DFT results

[LDA] Sr4TeO3 in Pm-3m (remark: doubtful: the cell and its end members may not have kept one structure): energy relative to the composition-weighted average of SrO and SrTe in their Fm-3m forms = 634.3 meV/atom